DFT results

PBEsol predicts that HfTa₂W₃C₆ [Pm] has a mean separation ⟨d⟩ between tungsten and its 6 closest neighbors of 2.197 Å.
PBE+D3(BJ) gives WSSe [Cm] a mean separation ⟨d⟩ between tungsten and its 6 closest neighbors of 2.472 Å.
rev-vdW-DF2 predicts that ordered Mo₀.₂₅W₀.₇₅Se₀.₅Te₁.₅ [Pmm2] has a mean separation ⟨d⟩ between tungsten and its 6 closest neighbors of 2.709 Å.
PBE gives Ta₃MoWC₅ [Imm2] a mean separation ⟨d⟩ between tungsten and its 6 closest neighbors of 2.213 Å.
r2SCAN gives SnW₃O₈ [Immm] a mean separation ⟨d⟩ between tungsten and its 6 closest neighbors of 2.018 Å.
r2SCAN gives Li4V2MoWO8 [P-1] a mean separation ⟨d⟩ between tungsten and its 6 closest neighbors of 2.080 Å.
PBEsol gives HfSnWGeO₈ [Imm2] a mean separation ⟨d⟩ between tungsten and its 6 closest neighbors of 1.973 Å.
PBE+D3(BJ) gives W₂ReS₆ [Cm] a mean separation ⟨d⟩ between tungsten and its 6 closest neighbors of 2.410 Å.